Calculations on oxygen at the symmetric [-111] tilt boundary Σ7 (321) of fcc copper (number of solute atoms per unit GB area = 1.05 nm⁻²) with DFT-PBEsol (remark: the same calculation in r2SCAN missed its lab check) yield an energy change on moving the solute from its most stable bulk Cu site to the most stable segregation site (negative if bound) of -0.96 eV.